Computed values

transition-state theory on r2SCAN+rVV10 (no better than guessing on published processes) gives the initial uptake of bis(ethylcyclopentadienyl)ruthenium after the inhibitor N,N-dimethylaniline (100 Pa; a layer with a one-molecule gap in each cell wherever it stays) on bare TiN(100) versus amorphous Si3N4 with 4.3 NH2 and 4.3 NH per nm² (precursor at 10 Pa) (remark: this method missed its lab check on sticking probabilities; first steps on ideal surfaces, not a film's selectivity; one patch of a glass that a learned potential made; the slab has a lower form; this approach missed its lab check on selectivity) an orders of magnitude in uptake-rate ratio, TiN(100) over Si3N4, at 350 °C of 4.3.